{"compound": "tetragonal EuPd2As2", "space_group": "I4/mmm", "method": "r2SCAN", "shear elastic modulus [GPa]": 34, "elastic modulus [GPa]": 91}
{"compound": "Si-III", "method": "r2SCAN", "shear elastic modulus [GPa]": 74, "elastic modulus [GPa]": 175, "measured": "Si (Fd-3m): shear modulus = 66.2 GPa, Young's modulus = 170 GPa (single crystal, LSI chip)"}
{"compound": "tetragonal Tl2InNbTe4", "space_group": "I-42m", "method": "r2SCAN+rVV10", "shear elastic modulus [GPa]": 7, "elastic modulus [GPa]": 20}
{"compound": "cubic Lu3ZnN", "space_group": "Pm-3m", "method": "r2SCAN", "shear elastic modulus [GPa]": 80, "elastic modulus [GPa]": 190}
{"compound": "MgBe2P2", "space_group": "P-3m1", "method": "r2SCAN", "shear elastic modulus [GPa]": 64, "elastic modulus [GPa]": 157}
{"compound": "tetragonal Zr8O3", "space_group": "I4/mmm", "method": "r2SCAN", "shear elastic modulus [GPa]": 62, "elastic modulus [GPa]": 164}
{"compound": "CrMnOsAl", "space_group": "F-43m", "method": "r2SCAN", "shear elastic modulus [GPa]": 60, "elastic modulus [GPa]": 158}
{"compound": "hexagonal Th3Ir2AuAl3", "space_group": "P-62m", "system": "ISPIN = 1", "method": "r2SCAN", "shear elastic modulus [GPa]": 53, "elastic modulus [GPa]": 140}